Computed values

crystal	space group	functional	result
Ti2Co3Zn	P4/mmm	r2SCAN	interband ε2 (0.5 eV) 33; interband ε2 (0.75 eV) 25; interband ε2 (1 eV) 21; interband ε2 (1.25 eV) 22; interband ε2 (1.5 eV) 23; interband ε2 (2 eV) 23
Ti2AsSe6	C2/m	r2SCAN+rVV10	interband ε2 (3 eV) 7.0; interband ε2 (5 eV) 11
YPtAgAu	F-43m	r2SCAN	interband ε2 (0.5 eV) 25; interband ε2 (0.75 eV) 101; interband ε2 (1 eV) 62; interband ε2 (1.25 eV) 26; interband ε2 (1.5 eV) 13; interband ε2 (2 eV) 5.4
VNiP2	Pnma	r2SCAN	interband ε2 (3 eV) 16; interband ε2 (5 eV) 15
Bi2Pd3RhO8	P-1	r2SCAN	interband ε2 (0.5 eV) 5.3; interband ε2 (0.75 eV) 3.0; interband ε2 (1 eV) 2.6; interband ε2 (1.25 eV) 1.9; interband ε2 (1.5 eV) 2.4; interband ε2 (2 eV) 4.7
HfPdAu	C2/m	r2SCAN	interband ε2 (0.5 eV) 12; interband ε2 (0.75 eV) 5.4; interband ε2 (1 eV) 8.0; interband ε2 (1.25 eV) 12; interband ε2 (1.5 eV) 12; interband ε2 (2 eV) 8.4
SnSbF6	Fm-3m	r2SCAN	interband ε2 (3 eV) 0.57; interband ε2 (5 eV) 0.10
Sr2CaCu9	R-3m	r2SCAN	interband ε2 (3 eV) 7.1; interband ε2 (5 eV) 5.4
Yb2Cu2In	P4/mbm	r2SCAN	interband ε2 (0.5 eV) 84; interband ε2 (0.75 eV) 85; interband ε2 (1 eV) 39; interband ε2 (1.25 eV) 27; interband ε2 (1.5 eV) 18; interband ε2 (2 eV) 14
ZrPt2Au	I4/mmm	r2SCAN	interband ε2 (3 eV) 19; interband ε2 (5 eV) 12
ScMgRhIr	F-43m	r2SCAN	interband ε2 (3 eV) 8.7; interband ε2 (5 eV) 13
Sr2PdPtAl4	Amm2	r2SCAN	interband ε2 (3 eV) 8.4; interband ε2 (5 eV) 4.6